Calculated properties

When the reaction SiH2(g) + NH2* → NH(SiH3)* (insertion in a surface bond) at a surface In atom on H-terminated InN(0001) apart from the reaction site (0.75 ML H coverage, H on an adjacent In, 1.30 nm² surface cell) is calculated with HSE06-D3(BJ)//r2SCAN+rVV10 (remark: not checked against measurements; a higher saddle may lie on the way; the surface rearranged as it relaxed), the activation barrier (from the adsorbed state) is 3.53 eV and the reverse barrier is 2.67 eV. We ran r2SCAN+rVV10 on a shorted PbTiO3-based FeCAP (P4mm phase, (001) orientation) with Pt(001) electrodes (17 cation planes, TiO2-terminated, fcc Pt strained to the film, abrupt single-domain model, Al in place of all the outermost cations at the top interface, polarized toward the top interface) (remark: not checked against measurements; carriers spilled into the film in r2SCAN+rVV10, so barriers and fields reflect a pinned band edge, not the interface) and found that its out-of-plane electric field in the film (negative if it opposes the polarization) is -2.8 MV/cm. When a surface Hf atom (bonded to 6 O, and to N of the adsorbate; 1.5 Å below the adsorbate-free surface's top heavy atom; one of 2 alike) beside intact adsorbed SiH2(NEt2)2 on hydroxylated (-111) surface of monoclinic HfO2 with 2.3 terminal and 2.3 bridging OH groups per nm² (surface concentration Γ = 0.57 nm⁻²) is calculated with r2SCAN ΔSCF on r2SCAN+rVV10 geometries (remark: its lab check passed, but had no case like this; less sure for a transition metal in a compound), the core-level Hf 4f7/2 binding-energy shift (relative to the substrate's own line) is 0.02 eV, the initial-state part of the Hf 4f7/2 shift (relative to the substrate's own line) is 0.00 eV and the final-state (screening) part of the Hf 4f7/2 shift (relative to the substrate's own line) is 0.02 eV. When a Zn atom (neighbours O at 2.08, 2.09, 2.13, 2.27 and 2.33 Å; H at 1.73 Å; nearest metal In at 2.88 Å; 1.73 Å from the defect) at two interstitial H from a split H2 (charge 0; as one H on metal and a hydroxyl; the metals nearest to either H are Zn at 1.7 Å, Zn at 2.0 Å, In at 2.5 Å, In at 2.6 Å and In at 2.6 Å) in amorphous In-Ga-Zn oxide (In:Ga:Zn = 5:1:3) is calculated with r²SCAN (remark: not checked against measurements; a learned potential made the glass; with the core hole its sign may differ), the initial-state Zn 1s binding-energy shift (relative to its element's mean in the defect-free film) is 0.05 eV and the initial-state Zn 1s binding-energy shift (relative to the same atom without the defect) is 0.04 eV. When heavily zinc-doped BAs (F-43m, 1.1×10²¹ dopant atoms/cm³ on 3.12% of the boron sites) (neutral dopants arranged periodically, fixed undoped r2SCAN cell, without spin-orbit interaction) is calculated with r²SCAN (remark: not checked against measurements), the shift of the valence band edge on doping (aligned at the host's cores) is 0.241 eV, the spectral weight kept by the valence band edge is 85 %, the share of the valence band edge on Zn is 5.4 %, the shift of the conduction band edge on doping (aligned at the host's cores) is 0.071 eV, the spectral weight kept by the conduction band edge is 96 % and the share of the conduction band edge on Zn is 1.5 %. When 3.7 F/nm² adsorbed on the initially bare 4H-SiC (11-20) surface (1.07 nm² supercell) is calculated with r2SCAN+rVV10, the mean Bader charge before the modification (surface Si bonded to 1 F of the added atoms) is 2.76 e, the mean Bader charge after the modification (surface Si bonded to 1 F of the added atoms) is 3.07 e, the mean length of the intact back bonds to C before the modification (surface Si bonded to 1 F of the added atoms) is 1.796 Å and the mean length of the intact back bonds to C after the modification (surface Si bonded to 1 F of the added atoms) is 1.847 Å. When an O atom (bonded to 3 Ga; 2.21 Å from the defect) at interstitial H (charge -1; as a hydroxyl; nearest metals In at 2.7 Å, In at 2.9 Å, Ga at 3.1 Å, Ga at 3.2 Å and In at 3.2 Å) in amorphous In-Ga-Zn oxide (In:Ga:Zn = 1:2:1) is calculated with HSE06 on r2SCAN geometries (remark: such values missed their lab check; a learned potential made the glass; metals trap two of the electrons, and in HSE06 such forms are almost never as stable as charge +1; includes a lasting rearrangement of the glass), the quadrupole coupling C_Q of ¹⁷O is 5.06 MHz. We ran PBEsol on r2SCAN geometries on Na migration by the vacancy mechanism in HfB2 (P6/mmm) (on Hf's site, paired with a vacancy of Hf) (remark: not checked against measurements; activation energies built on it missed their lab check) and found that its migration barrier (within the (001) plane) is 5.55 eV, its upper bound on the migration barrier (in all three dimensions) is 9.10 eV and its top of the highest hop in which the guest moves (above the lowest guest-vacancy pair) is 2.28 eV. When a pair made of antisite Si on the N sublattice and an Al substitutional on Si in beta-Si3N4 (N site with 3 Si ligands, mean bond length 1.73 Å, net spin moment 0 μB when the charge is +2 and 1 μB when it is +1) is calculated with HISS (remark: it has rearranged away from the named sites; one charge is never the lowest (negative U)), the mass-weighted displacement ΔQ between the charge states (+2/+1) is 4.57 amu^½ Å and the largest displacement of an atom between the charge states (+2/+1) is 0.56 Å. We ran HSE on a Li substitutional on Al in corundum (Al2O3) (charge -1, spin 1/2, about C1 symmetry, nucleus: Al with 6 O at 1.86 to 1.95 Å, 1.92 Å from the atom with the most spin) (remark: the isotropic part lacks core polarization) and found that its isotropic ²⁷Al hyperfine coupling a is -17.0 MHz and its axial ²⁷Al hyperfine coupling b (A∥ = a + 2b) is 1.04 MHz. We ran r2SCAN+rVV10 on the band of the bend of CH bonded to two C and Ru (mixed with the bend of CH bonded to two C and Ir; the 3rd highest in wavenumber of 6 such; 3 modes per cell) at the reacting site after the step RuCp2 → Ru(C5H5)* + C5H5* on Ir(111), with a quarter layer of O in fcc hollows (2×2) (1.0 nm² surface cell) (remark: not checked against measurements; the product may have lower forms) and found that its infrared intensity (per cell, field normal to the surface) is 0.4 km/mol. When P-substituted 2H-WSe2 (P63/mmc, 1% of Se replaced, N_P = 3.2×10²⁰ cm⁻³) (layered bulk, neutral dopants in a periodic supercell, undoped r2SCAN+rVV10 lattice parameters, without SOC) is calculated with TASK on r2SCAN+rVV10 geometries (remark: the same calculation in HSE06 missed its lab check), the optical effective mass (undoped host with as many holes in rigid bands) is 0.819 m_e and the unscreened plasma energy (undoped host with as many holes in rigid bands) is 0.737 eV. We ran r²SCAN on boron-doped R3m InGaZnO4 with a dopant concentration of 3.1×10²¹ cm⁻³ (25% of the zinc sites) (Ga and Zn on separate crystal planes, periodically arranged neutral dopants, cell fixed to the undoped r2SCAN one, site point group m, spin-orbit interaction omitted) (remark: not checked against measurements; the host is distorted throughout the cell; another form is close in energy, and other methods may prefer it) and found that its number of free electrons per dopant is 1. We ran PBEsol ΔSCF on HSE06+D3(BJ) geometries on a Si atom (bonded to 4 O at 1.58 to 1.80 Å; 2.7 Å from the defect's centre; 3.8 Å into the amorphous SiO2 from the interface) at an O vacancy (charge +2; 1.8 Å into the amorphous SiO2 from the interface) in a stack of amorphous SiO2/monolayer MoS2 stack (remark: atoms' shifts narrowly missed their lab check; one small model of the interface; includes a wider rearrangement of the stack; the frozen core made Si's shifts 12% too large in test molecules) and found that its core-level Si 2p binding-energy shift (relative to the same atom without the defect) is 2.05 eV, its initial-state part of the Si 2p shift (relative to the same atom without the defect) is 2.19 eV and its final-state (screening) part of the Si 2p shift (relative to the same atom without the defect) is -0.14 eV. When thermal atomic layer deposition of ZrSi2 on Si-terminated ZrSi2(021) (cell setting c < a < b) using ZrF4 followed by Si3H8 (doses: 10 Pa for 2 s then 100 Pa for 10 s, with 5 s purges) is calculated with a mean-field microkinetic model on r2SCAN+rVV10//rev-vdW-DF2 (worse than guessing on published processes) (remark: this model missed its lab check; some by-products' volatility is assumed; no growth of ZrSi2, with solid ZrF4 favoured; that may be false, as this functional puts deposition too far uphill), the net Si growth per cycle (100 °C) is 0.00 atoms/nm² and the net Zr growth per cycle (100 °C) is 0.00 atoms/nm². When Bi diffusion via vacancies in TiSi2 (#63) (substituting for Si, with an Si vacancy partner, cell setting a < c < b) is calculated with r²SCAN (remark: this method missed its lab check), the activation energy of diffusion at a fixed vacancy concentration is 0.36 eV. When the gas-phase dissociation Sb(OH)(OiPr)2 → Sb(OH)(OiPr) + OiPr is calculated with B2GP-PLYP-D3(BJ)//ωB97X-D3(BJ) (remark: not checked against measurements), the bond dissociation energy at 0 K is 3.44 eV. We ran r2SCAN+rVV10//rev-vdW-DF2 on SiH2I2* → SiH2I* + I* on Si-terminated NiSi2(111) with 6.1 I nm⁻² preadsorbed (supercell area of 1.15 nm²) (remark: the same calculation in rev-vdW-DF2 missed its lab check on clean surfaces' barriers; it binds differently on the clean surface) and found that its energy of the transition state less that on the clean surface, both relative to the gas is 0.36 eV. When polar orthorhombic (Pca21) Hf0.5Zr0.5O2 with Ca on 6.25% of the cation sites and compensating vacancies on 3.12% of the O sites ((111) film at +2% biaxial strain, one quasi-random Hf15Zr15Ca2O62 cell, uniform polarization reversal with the polar and spacer layers swapping roles) is calculated with r2SCAN+rVV10, the mean travel of the anions relative to the cations is 0.428 Å and the effective charge of an anion over its travel is -1.98 e. We ran DFT-LDA on parallel bilayer WSi2N4, AbBcBbA BcCaCcB → AbBcBbA CaAbAaC sliding (with -4% biaxial strain applied, stacking notation starts at the bottom, capitals mark anions) (remark: not checked against measurements) and found that its lattice constant (fixed at the lone layer's with this strain) is 2.770 Å, its change in the electrostatic potential step (vacuum above minus below) is -165.1 mV, its switchable 2D polarization (half the magnitude of the change in the vertical dipole per area) is 0.731 pC/m, its sliding barrier is 6.64 meV per unit cell, its sliding barrier per area is 1.000 meV/Å² and its peak interlayer shear stress is 315 MPa. When Si–Si bond cleavage in the silicon cluster model Si(SiH3)2F-SiH3 by OH⁻ in the presence of N(CH3)4⁺ in aqueous solution (associative mechanism, 3 additional explicit waters, preformed etchant complex at 1 mol/L) is calculated with ωB97M-V/C-PCM//B3LYP-D4 (remark: this method missed its lab check), the Gibbs energy barrier at 25 °C (largest rise from the reactants or any minimum reached first) is 19.1 kJ/mol and the log10 of the Eyring rate per bond in s⁻¹ (25 °C, 1 mol/L of preassociated etchant) is 9.5. We ran rev-vdW-DF2 on the band of the Ga-O stretch of OH2 bonded to Ga (mixed with the torsion of OH bonded to Ga; 4 modes per cell) on GaN(0001) with three OH and one H2O per four surface Ga atoms (one adsorbate on each) (1.0 nm² surface cell) (remark: the slab has an unscreened polarization field) and found that its mean length of the stretching bonds is 1.960 Å. We ran HSE06 (relaxed in HSE06) on F_i in a-In-Ga-Zn-O (In:Ga:Zn = 2:3:1) (site where it relaxes to a fluoride ion in the -1 charge state, F coordinated to Ga (1.96 Å) and Zn (2.04 Å), Fermi level at the CBM, relative to ½F2) (remark: a learned potential made the glass; not checked against measurements; one site in one model; includes a lasting rearrangement of the glass) and found that its formation energy (charge -1) is -2.71 eV. We ran rev-vdW-DF2 on the reaction 2 Ni(iPr-dad)2(g) + 3 AlH3(N(CH3)3)(g) → Ni2Al3(s) + 3 N(CH3)3(g) + 32/3 CH3CCH(g) + 19/6 H2(g) + 8 NH3(g) (iPr-dad: 1,4-diisopropyl-1,4-diazabutadiene) (remark: this method missed its lab check, putting depositions too far uphill) and found that its electronic reaction energy is 17.00 eV, its reaction free energy with each gas at 1 bar (200 °C) is 0.18 eV, its reaction free energy with each gas at 1 bar (300 °C) is -3.05 eV and its reaction free energy with each gas at 1 bar (400 °C) is -6.27 eV. We ran binary-encounter-Bethe (BEB) theory on G0W0 levels//ωB97X-D3(BJ) on gaseous MoCl5(thf) (name: pentachloro(tetrahydrofuran)molybdenum) (remark: not checked against measurements) and found that its total electron-impact ionization cross section at 70 eV is 35.3 Å², its total electron-impact ionization cross section at 100 eV is 34.1 Å², its total electron-impact ionization cross section at 200 eV is 26.7 Å², its total electron-impact ionization cross section at 500 eV is 15.5 Å² and its total electron-impact ionization cross section at 1000 eV is 9.32 Å². When the reaction RhCl(PF3)2* → RhCl(PF3)* + PF3* on Rh(211) precovered with 5.6 Cl per nm² (1.78 nm² cell) is calculated with rev-vdW-DF2 (remark: this method missed its lab check on clean surfaces' barriers; a bond is so stretched that an adsorbate may be little more than its pieces; an adsorbed state may be short-lived; it may split as it lands), the activation barrier from the adsorbed reactant is 0.05 eV. We ran transition-state theory on HSE06-D3(BJ)//r2SCAN+rVV10 with a CCSD(T) cluster correction on the etch step (*Si)3SiI + HI(g) → (*Si)2SiI2 + *SiH (HI breaking the Si-Si back bond) on Si(111) with a single hydrogen atom chemisorbed on each first-layer silicon atom (cell area 1.15 nm²) (remark: r2SCAN+rVV10 missed its lab check on barriers) and found that its log10 of the rate of crossing the barrier in s⁻¹ (from the gas at 1 Torr, per free site, 25 °C) is -32.7, its log10 of the rate of crossing the barrier in s⁻¹ (from the gas at 1 Torr, per free site, 250 °C) is -17.4, its log10 of the rate of crossing the barrier in s⁻¹ (from the gas at 1 Torr, per free site, 600 °C) is -9.2, its log10 of the rate constant of crossing the barrier in s⁻¹ (from the adsorbed state, 25 °C) is -26.2 and its log10 of the rate constant of crossing the barrier in s⁻¹ (from the adsorbed state, 250 °C) is -9.7. We ran PBEsol on r2SCAN geometries on an extra Nb atom in amorphous Ru37Ta37N26 (relaxed from the largest voids, mean over sites) (remark: the same calculation in r2SCAN missed its lab check; a learned potential made the glass; single hops understate the barrier to diffusion) and found that its barrier of the easiest single hop is 1.80 eV and its solution energy at the easiest hop's saddle (against bulk Nb) is 1.61 eV. We ran r2SCAN with HSE06 band edges on Co at an interstitial site in Al7BN8 (#8) (ordered alloy) (remark: a lower state may be missing; a further charge may be stable) and found that its highest stable charge is 3 e and its lowest stable charge is -1 e. When a pair made of a Si substitutional on Zr and a Ge substitutional on Zr in monoclinic ZrO2 (charge +1, spin 1/2, about C1 symmetry, nucleus: Zr with 7 O at 2.04 to 2.29 Å, 2.19 Å from the atom with the most spin) is calculated with PBEsol on HSE06 geometries, the quadrupole coupling eQVzz/h of ⁹¹Zr is -29.9 MHz and the net spin on the atom (in its Voronoi cell) is -0.001 electrons. When Au at a substitutional site in C (#227) (net magnetization 2 μB (q = +1), 3 μB (q = 0)) is calculated with HISS (remark: the spin is unsure; this method missed its lab check), the transition level above valence band (+1/0) is 1.92 eV and the transition level below conduction band (+1/0) is 4.10 eV. When a Zn atom (bonded to 4 O; 3.73 Å from the defect) at an O vacancy holding two H (charge 0; as two H on metals; the missing O was bonded to 4 Zn; nearest metals Zn at 1.6 Å, Zn at 2.1 Å, Zn at 2.1 Å, Zn at 2.7 Å and Zn at 3.5 Å) in a-GaZnO (Ga:Zn = 1:5) is calculated with LAK on r2SCAN geometries (remark: such values missed their lab check; a learned potential made the glass; includes a lasting rearrangement of the glass; the sign means little, as η is near 1), the quadrupole coupling C_Q of ⁶⁷Zn is -24.1 MHz.